Computed values

We ran r2SCAN-D4//ωB97X-D3(BJ) on the gas-phase dissociation MnCp(CO)2(N2) → MnCp(CO)2 + N2 (remark: not checked against measurements; the double hybrid and the other functionals disagree; a ground state's spin is unsure) and found that its bond dissociation energy at 0 K is 1.27 eV.
We ran PBE0-D3(BJ)//ωB97X-D3(BJ) on the gas-phase dissociation WHEt5 → WHEt4 + C2H5 (remark: not checked against measurements) and found that its bond dissociation energy at 0 K is 1.46 eV.
We ran CCSD(T)//ωB97X-D3(BJ) on the gas-phase dissociation Ru(allyl)Cl(CO) → Ru(allyl)(CO) + Cl (remark: not checked against measurements; some of this molecule's thresholds have a large triples correction) and found that its bond dissociation energy at 0 K is 4.11 eV.
When the gas-phase dissociation MoF5(hmds) → MoF4(hmds) + F (hmds: bis(trimethylsilyl)amido) is calculated with PBE0-D3(BJ)//ωB97X-D3(BJ) (remark: not checked against measurements), the bond dissociation energy at 0 K is 3.22 eV.
We ran B2GP-PLYP-D3(BJ)//ωB97X-D3(BJ) on the gas-phase dissociation LaCl2(OEt) → LaCl2 + OEt (remark: not checked against measurements; a structure keeps a stray imaginary mode) and found that its bond dissociation energy at 0 K is 4.96 eV.
We ran r2SCAN-D4//ωB97X-D3(BJ) on the gas-phase dissociation BMe2Ph → BMePh + CH3 (remark: not checked against measurements) and found that its bond dissociation energy at 0 K is 4.07 eV.
When the gas-phase dissociation CoCp(CO)(OH2) → CoCp(OH2) + CO is calculated with PBE0-D3(BJ)//ωB97X-D3(BJ) (remark: not checked against measurements; a ground state's spin is unsure), the bond dissociation energy at 0 K is 1.56 eV.
When the gas-phase dissociation AlMe3(PMe3) → AlMe2(PMe3) + CH3 is calculated with CCSD(T)//ωB97X-D3(BJ) (remark: not checked against measurements), the bond dissociation energy at 0 K is 3.55 eV.
When the gas-phase dissociation Pd(OH)(Me-amd) → Pd(OH) + Me-amd (Me-amd: N,N'-dimethylacetamidinato) is calculated with ωB97M-V//ωB97X-D3(BJ) (remark: not checked against measurements), the bond dissociation energy at 0 K is 2.57 eV.
We ran r2SCAN-D4//ωB97X-D3(BJ) on the gas-phase dissociation Cu(hfac)2 → Cu(hfac) + hfac (hfac: hexafluoroacetylacetonato) (remark: not checked against measurements) and found that its bond dissociation energy at 0 K is 3.65 eV.
We ran ωB97M-V//ωB97X-D3(BJ) on the gas-phase dissociation WCl5(NEt2) → WCl5 + NEt2 (remark: not checked against measurements) and found that its bond dissociation energy at 0 K is 1.91 eV.
We ran r2SCAN-D4//ωB97X-D3(BJ) on the gas-phase dissociation Cr(C6H6) → Cr + C6H6 (remark: not checked against measurements) and found that its bond dissociation energy at 0 K is 0.27 eV.